{"compound": "the reaction Ru(CH2CHCHCH2)(PhEt)* + O* → Ru(PhEt)* + CH2CHCHCH2O* on Ru(10-15)", "system": "PhEt: ethylbenzene", "method": "harmonic transition-state theory on optB88-vdW//rev-vdW-DF2", "remark": "the same calculation in rev-vdW-DF2 missed its lab check on barriers; an adsorbate's ring lies on the surface, and has nearly left its metal; only an estimate, as no saddle converged", "log10 of the backward rate constant in s⁻¹ (300 °C, per site at unit coverages)": -1.3}
{"compound": "bare (0001) face of beta-Si3N4", "system": "C atom (bonded to N and 3 C; C-N 1.50 Å, C-C 1.53 Å) of intact adsorbed W(NtBu)2(NMe2)2, coverage 0.67 × 10¹⁴ cm⁻²", "method": "r2SCAN+rVV10", "remark": "the surface is metastable, as it has a lower form; partly dissociated, with a bond stretched by over 18%", "height above the adsorbate-free surface's top heavy atom [Å]": 2.6}
{"compound": "an extra Hf atom in amorphous W39Si23N38", "system": "relaxed from the largest voids, mean over sites", "method": "RPBE on r2SCAN geometries", "remark": "not checked against measurements; a learned potential made the glass; the glass settled further at some sites; an estimate, as the glass settled further at some sites", "solution energy (against bulk Hf) [eV]": -1.58}
{"compound": "non-crystalline In–Ga–Zn oxide with [In]:[Ga]:[Zn] = 2:1:3", "system": "In atom (bonded to 6 O; 3.15 Å from the defect) (the higher in shift of 2 such) at interstitial H (charge -1; as a hydroxyl; nearest metals Zn at 2.5 Å, In at 2.7 Å, Zn at 2.7 Å, Zn at 2.8 Å and In at 3.1 Å)", "method": "r²SCAN", "remark": "not checked against measurements; a learned potential made the glass; metals trap two of the electrons, and in HSE06 such forms are almost never as stable as charge +1; includes a lasting rearrangement of the glass; without the cell's charged background, about 0.2 eV higher per unit of positive charge; with the core hole its sign may differ", "initial-state In 1s binding-energy shift (relative to its element's mean in the defect-free film) [eV]": -0.25, "initial-state In 1s binding-energy shift (relative to the same atom without the defect) [eV]": 0.06}
{"compound": "single In adatom on free-standing pristine graphene under 4% biaxial tensile strain", "method": "r2SCAN+rVV10", "remark": "this method missed its lab check", "binding energy (at its deepest site, against the free atom, positive if bound) [eV]": 1.30, "energy relative to the free atom (at the transition state for passing through) [eV]": 9.15, "energy relative to bulk In (at its deepest site) [eV]": 1.34, "energy relative to bulk In (at the transition state for passing through) [eV]": 11.79}
{"compound": "Si0.5Ge0.5(100)-(2×1):H (one H per dimer atom)", "system": "etch step (*Ge)(*Si)(*SiH)GeF + HF(g) + H2O(g) → (*Si)(*SiH)GeF2 + *GeH + H2O(g) (HF breaking the Ge-Ge back bond, with H2O as the proton's relay), reacting Ge with initial Ge–F 1.77 Å, Ge–Si 2.40 and 2.47 Å and Ge–Ge 2.44 Å, 2.44 Å bond cleaved, 1.22 nm² supercell", "method": "r2SCAN+rVV10", "remark": "this method missed its lab check on barriers; one random arrangement of the alloy", "activation barrier (from the adsorbed state) [eV]": 1.62, "transition-state energy (relative to the separated reactants) [eV]": 0.54, "reverse barrier (from the adsorbed products) [eV]": 0.85}
{"compound": "α-cristobalite SiO2(101) with 4.9 single silanols per nm²", "system": "reaction Al-O-H* + Sn(NMe2)4 → Al-O-Sn(NMe2)3* + HNMe2 (next cycle's ligand exchange; following O-H* + AlMe3 → O-AlMe2* + CH4 and then O-AlMe2* + H2O → O-AlMe(OH)* + CH4 and then O-AlMe(OH)* + H2O → O-Al(OH)2* + CH4; the grafted Al is bonded to one O and one OH of the surface), 1.63 nm² cell", "method": "RPBE//r2SCAN+rVV10", "remark": "not checked against measurements; the starting surface has a lower form", "reaction energy (from the separated reactants to the separated products) [eV]": -0.45, "reaction energy (from the separated reactants to the separated products, at the best site found) [eV]": -0.62, "reaction energy (from the separated reactants to the adsorbed products, before desorption) [eV]": -0.22, "desorption energy of the gaseous product [eV]": -0.23}
{"compound": "bixbyite yttria", "system": "diffusion of interstitial Fe, path: the lowest for long-range travel, charge +3", "method": "r²SCAN", "remark": "the supercell may bias an open shell's anisotropy; not checked against measurements", "lowest principal value of the saddle's elastic dipole less the ground state's orientation average (positive if it expands the crystal) [eV]": -9.5, "middle principal value of the saddle's elastic dipole less the ground state's orientation average (positive if it expands the crystal) [eV]": 0.0, "highest principal value of the saddle's elastic dipole less the ground state's orientation average (positive if it expands the crystal) [eV]": 3.1}
{"compound": "V_O near an interface of the La-doped HfO2/SiO2/Si(001) stack", "system": "0.3 Å into the amorphous SiO2 from interface 3, the second interface of SiO2 with HfO2, total charge 0, reaction: the O vacancy + H2 → 2 H on its cations", "method": "r2SCAN + transition-state theory with a kT/h prefactor", "remark": "one path at one site in one model; not checked against measurements", "log10 of the zero-point-corrected reverse rate per second (at 125 °C)": -2.5, "log10 of the zero-point-corrected reverse rate per second (at 400 °C)": 4.0}
{"compound": "Si-for-C substitution in the near-interface region of the SiO2/4H-SiC(1-100) stack", "system": "d = 0.2 Å from interface 2 into a-SiO2, first shell 1 O / 3 Si", "method": "HSE06", "remark": "one site in one model; its depth differs with its charge; this method missed its lab check", "effective correlation energy U (charge +1) [eV]": 0.47, "effective correlation energy U (charge 0) [eV]": 2.93}
{"compound": "rutile titania", "space_group": "P4_2/mnm", "system": "point defect Mn_Ti, charge 0, spin 3/2, about D2h symmetry", "method": "HSE06", "net spin on all the Mn atoms [electrons]": 2.95, "net spin on all the O atoms [electrons]": 0.01, "net spin on all the Ti atoms [electrons]": 0.04}
{"compound": "non-crystalline In–Ga–Zn oxide with [In]:[Ga]:[Zn] = 3:2:1", "system": "O atom (bonded to 2 Ga and 1 Zn; 3.41 Å from the defect) at an O vacancy (charge +2; the missing O was bonded to 1 In, 1 Ga and 2 Zn; nearest metals Ga at 2.3 Å, Zn at 2.3 Å, Zn at 2.5 Å, In at 2.6 Å and Zn at 3.1 Å)", "method": "LAK on r2SCAN geometries", "remark": "such values missed their lab check; a learned potential made the glass", "quadrupole coupling C_Q of ¹⁷O [MHz]": 5.07}
{"compound": "stack of ZrO2 (monoclinic, (010) orientation) between TiN(001) electrodes with its oxygen content raised by 5.5 atoms/nm²", "system": "O atom (bonded to 3 Zr at 2.10 to 2.26 Å and 1 Y at 2.25 Å; bonded to the added Y; 4.5 Å into the monoclinic ZrO2(010) from the electrode's outer plane) at Y on Zr's site (2.9 Å into the monoclinic ZrO2(010) from the electrode's outer plane) in a stack", "method": "r2SCAN ΔSCF", "remark": "atoms' shifts narrowly missed their lab check; one small model of the interface; the shift's zero is unsure by a few tenths of an eV", "core-level O 1s binding-energy shift (relative to the mean line 3 to 5.5 Å from the metal in the monoclinic ZrO2(010) without the defect) [eV]": 0.20}
{"compound": "gas-phase dissociative ionization e⁻ + Hf(vinyl)(NMe2)3 → Hf(NMe2)3 + C2H3⁺ + 2 e⁻", "method": "PBE0-D3(BJ)//ωB97X-D3(BJ)", "remark": "not checked against measurements", "thermochemical threshold energy at 0 K [eV]": 12.47}
{"compound": "clean Rh(111)", "system": "ordered monolayer of the phosphonic acid C8H19O3P (R-PO(OH)2 → RPO3* + H2, R = octyl), 2-molecule cell, 4.6 molecules/nm²", "method": "rev-vdW-DF2", "remark": "not checked against measurements", "reaction energy per molecule (from the uncoated surface and the gas, negative if favourable) [eV]": -1.38, "reaction energy per area (from the uncoated surface and the gas, negative if favourable) [eV/nm²]": -6.3, "work function of the uncoated surface [eV]": 5.46}
{"compound": "α-quartz germania", "system": "nearest-neighbor N_O–N_O pair, defect charge +1, electron spin 1/2, point symmetry ~C1", "method": "r2SCAN on HSE06 geometries", "net spin on all the Ge atoms [electrons]": 0.01, "net spin on all the N atoms [electrons]": 0.93, "net spin on all the O atoms [electrons]": 0.06}
{"compound": "transition state of the gas-phase reaction Ru(EtCp)(dmpd) + Si(NH2)4 → Ru(EtCp)(NH2) + Si(NH2)3(CH(C(CH2)(CH3))2)", "system": "singlet path, step 2 of 2; second reactant: a molecular model of an amino group; surface modeled: silicon nitride; dmpd: 2,4-dimethylpentadienyl", "method": "ωB97X-D3(BJ)", "remark": "another of the model's groups binds in the highest saddle, which may lie too low", "Si-C distance (bond that the reaction forms) [Å]": 2.05, "Si-C Mayer bond order (bond that the reaction forms)": 0.80}
{"compound": "clean TiN(100) slab", "system": "band of the antisymmetric Ti-N stretch of N bonded to Hf and five Ti (one mode per cell) at the reacting site after the step HfCl4 → HfCl3* + Cl*, A_cell = 1.2 nm²", "method": "PBEsol", "remark": "such values missed their lab check in r2SCAN+rVV10; the product may have lower forms", "harmonic wavenumber [cm-1]": 479}
{"compound": "aqueous cleavage of the Si-H bond of SiH(NH2)2-H (a cluster model of hydrogen-rich nitride or polysilazane) by HF", "system": "plus 3 explicit H2O, etchant conc. 1 M, proceeding associatively", "method": "ωB97M-V/C-PCM//B3LYP-D4", "remark": "this method missed its lab check; the change with temperature is unreliable; probably overstates the barrier, as another protonated group would leave first", "log10 of the Eyring rate per bond in s⁻¹ (80 °C, 1 mol/L of etchant)": -0.2}
{"compound": "cubic BAs", "system": "Br on As's site, with the pure elements as reservoirs", "method": "HSE06", "remark": "not checked against measurements", "most stable charge with Fermi level in mid gap [e]": 1, "formation energy with Fermi level at valence band top (charge +2) [eV]": 3.42, "formation energy with Fermi level at valence band top (charge +1) [eV]": 4.05}
{"compound": "α-Ga2O3 (R-3c) with Sb at 6.25% of the Ga positions and a dopant density of 2.6 × 10²¹ /cm³", "system": "periodically doped with neutral impurities, r2SCAN cell parameters from before doping, excluding SOC", "method": "LAK on r2SCAN geometries", "remark": "not checked against measurements", "theoretical mean energy of the Sb s level in the gap (above the valence band edge) [eV]": 2.83, "theoretical bottom of the Sb s level in the gap (above the valence band edge) [eV]": 2.48, "theoretical top of the Sb s level in the gap (above the valence band edge) [eV]": 2.91, "filling of the Sb s level in the gap [%]": 100, "share on Sb of the Sb s level in the gap [%]": 36}
{"compound": "N-substituted ZnSe (F-43m, Se-site dopant fraction 6.25%, dopant concentration 1.4×10²¹ cm⁻³)", "system": "periodically doped with neutral impurities, r2SCAN cell parameters from before doping, excluding SOC", "method": "HSE06 on r2SCAN geometries", "remark": "this method missed its lab check", "theoretical change in the band gap (undoped host with as many holes in jellium) [eV]": 0.000, "rise of the absorption edge (undoped host with as many holes in jellium) [eV]": 0.448, "optical effective mass (undoped host with as many holes in jellium) [m_e]": 0.691, "unscreened plasma energy (undoped host with as many holes in jellium) [eV]": 1.66}
{"compound": "bare GaN(10-10)", "system": "C atom (bonded to H, O and 2 C) of intact adsorbed AlMe2(OiPr), coverage 1.01 per nm²", "method": "r2SCAN ΔSCF on r2SCAN+rVV10 geometries", "remark": "not checked against measurements; at best metastable, as a reacted form is lower", "core-level C 1s binding-energy shift (relative to C bonded to H, O and 2 C in gaseous AlMe2(OiPr)) [eV]": -0.54, "initial-state part of the C 1s shift (relative to C bonded to H, O and 2 C in gaseous AlMe2(OiPr)) [eV]": 0.71, "final-state (screening) part of the C 1s shift (relative to C bonded to H, O and 2 C in gaseous AlMe2(OiPr)) [eV]": -1.25}
{"compound": "pyridine adsorbed on fluorinated monoclinic ZrO2(001), with 7.5 bridging F per nm²", "system": "molecularly adsorbed at 0.93 per nm²", "method": "rev-vdW-DF2//r2SCAN+rVV10", "remark": "not checked against measurements", "adsorption energy (negative if bound) [eV]": -1.34}
{"compound": "A-lanthana", "system": "point defect Cu_La, M_tot = 0 μ_B at q = 0, M_tot = 1 μ_B at q = -1", "method": "DD-r2SCAN", "remark": "it has rearranged away from the named sites; such barriers missed their lab check, and real ones can be far lower", "classical capture barrier from the configuration-coordinate curves (electron capture at charge 0) [eV]": 1.74, "Marcus capture barrier (electron capture at charge 0) [eV]": 1.62}
{"compound": "wurtzite CdS (P6₃mc) with an Ga-for-Cd substitution of 6.25%, 1.2×10²¹ per cm³", "system": "non-SOC calculation, ordered array of charge-neutral dopants, undoped r2SCAN+rVV10 cell parameters", "method": "TASK on r2SCAN geometries", "remark": "not checked against measurements", "Fermi level above the conduction band edge (undoped host with as many electrons in rigid bands) [eV]": 1.203, "density of states at the Fermi level (undoped host with as many electrons in rigid bands) [per eV per cm³]": 2.4e+21}
{"compound": "amorphous In-Ga-Zn oxide (In:Ga:Zn = 3:1:2)", "system": "O atom (bonded to 3 In and 1 Zn; 3.34 Å from the defect) at an O vacancy with one H 3.6 Å away (charge -1; as H on metal; the missing O was bonded to 3 In and 1 Ga; the metals nearest to the vacant site are Zn at 1.5 Å, Ga at 1.6 Å, In at 2.5 Å, Zn at 2.8 Å and Zn at 3.5 Å)", "method": "HSE06 on r2SCAN geometries", "remark": "such values missed their lab check; a learned potential made the glass; it may ionize in a larger cell; metals trap two of the electrons, and in HSE06 such forms are almost never as stable as charge +1", "quadrupole coupling C_Q of ¹⁷O [MHz]": -3.76}
{"compound": "β-ZrF4 (-111) facet", "system": "reaction ZrH* + 3 F* → Zr vacancy + ZrHF3(g) at a top Zr atom (originally bonded to 6 F), A = 1.80 nm² per surface cell", "method": "RPBE//r2SCAN+rVV10", "remark": "not checked against measurements", "desorption energy of the etch product [eV]": 0.65}
{"compound": "lone W adatom on stepped Mg(0001) at the B step (triangular microfacet)", "method": "transition-state theory on r2SCAN+rVV10", "remark": "this method missed its lab check on barriers; the search for paths was incomplete; the adatom is metastable, as it's lower once it enters or rearranges the surface; a saddle lies slightly off the traced path; functionals disagree on its spin", "rate per path of descending the step by a hop (25 °C) [s⁻¹]": 820, "rate per path of descending the step by a hop (100 °C) [s⁻¹]": 58000, "rate per path of descending the step by a hop (250 °C) [s⁻¹]": 7.4e+06, "rate per path of descending the step by a hop (400 °C) [s⁻¹]": 1.1e+08}
{"compound": "MgZnO2", "space_group": "Pmc21", "system": "interstitial Ta, an ordered alloy", "method": "HSE06", "remark": "this charge state isn't settled", "distance from the Ta atom to its nearest neighbour, O (charge +5) [Å]": 1.98, "distance from the Ta atom to its nearest neighbour, O (charge +3) [Å]": 1.84, "distance from the Ta atom to its nearest neighbour, O (charge +1) [Å]": 1.93}
{"compound": "amorphous Ga-Zn-O with Ga:Zn = 1:5", "system": "Zn atom (bonded to 4 O at 1.95 to 2.09 Å), sample 4, generated by quenching, no defect introduced", "method": "HSE06 on r2SCAN geometries", "remark": "such values missed their lab check; a learned potential made the glass; the sign means little, as η is near 1", "quadrupole coupling C_Q of ⁶⁷Zn [MHz]": 8.3}
{"compound": "Ni3Si", "space_group": "Pm-3m", "system": "Mn migration by the vacancy mechanism, on Ni's site, paired with a vacancy of Ni", "method": "RPBE on r2SCAN geometries", "remark": "not checked against measurements", "solute-vacancy binding energy (positive if they attract) [eV]": 0.04}